First-principles data

When the (11$\bar{2}$0) rhombohedral MgO$_{2}$Zn surface [R$\bar{3}$m, rhombohedral] (6.1-Å-thick slab) is calculated with PBE+D3(BJ), the EA is 3.9 eV.
We ran DFT (PBE) on the (11$\bar{2}$0) rhombohedral AlN$_{2}$Sc surface [R$\bar{3}$m, rhombohedral] (6.1-Å-thick slab) and found that its EA is 2.5 eV.
We ran DFT (PBE) on the (010) orthorhombic zirconium titanate surface [P2$_{1}$2$_{1}$2, orthorhombic] (10.3-Å-thick slab) and found that its EA is 3.8 eV.
When the (11$\bar{2}$0) trigonal BInP$_{2}$ surface [P3m1, trigonal] (3.7-Å-thick slab) is calculated with WC, the EA is 4.5 eV.
When $\mathrm{Cd_{Al}}$ (next to 1 Al and 3 S) in a sheet of Al$_{2}$SSe (Cd doping level: 7.14%) is calculated with DFT (PBEsol) (remark: doubtful), the EA is 5.6 eV.
We ran HSE06@PBE on a 2D sheet of monoclinic S$_{5}$TeW$_{3}$ [Cm, monoclinic] (2 monolayers) (remark: doubtful) and found that its EA is 3.0 eV.
As measured, BN (cubic, F-43m) has an electron affinity of -0.3 eV. We ran PBE0@PBE on the (10$\bar{1}$0) w-boron nitride surface (8.8-Å-thick slab) and found that its EA is 1.6 eV.
We ran DFT (PBEsol) on a (0001) slab of gadolinium oxide (about 12 Å thick, with sulfur in place of the outermost oxygen) and found that its EA is 5.6 eV.